Computed values

HSE06 run on Pd6Ge2As (space group P31m), Pb_Ge center, 1 in 12 finished: density of electronic states g(E) within roughly 0.4 eV on either side of the Fermi level = 0.194 states/eV per atom